{"compound": "orthorhombic barium titanium oxide", "system": "Va_{Ti}×, 30-atom cell", "method": "GGA-PBEsol", "theoretical widest band gap in the vicinity of the Fermi level [eV]": 2.442, "theoretical energy gap between occupied and unoccupied states [eV]": 0.000, "experimental value": "undoped BaTiO3 (tetragonal, P4mm): band gap 3.2 eV"}
{"compound": "MnBi₂Te₄ (manganese bismuth telluride)", "system": "Ge_{Mn} in a sheet, 1 in 4", "method": "GGA-PBE", "theoretical widest band gap in the vicinity of the Fermi level [eV]": 0.739, "theoretical energy gap between occupied and unoccupied states [eV]": 0.739}
{"compound": "hexagonal lithium borocarbide", "space_group": "P6₃/mmc", "method": "GGA-PBE", "theoretical widest band gap in the vicinity of the Fermi level [eV]": 0.861, "theoretical energy gap between occupied and unoccupied states [eV]": 0.861}
{"compound": "monoclinic BaSrGa₄Te₈ (barium strontium gallium telluride)", "space_group": "C2", "system": "Va_{Te}× (site 2 of 4), 28-atom cell", "method": "LDA", "theoretical widest band gap in the vicinity of the Fermi level [eV]": 0.327, "theoretical energy gap between occupied and unoccupied states [eV]": 0.327}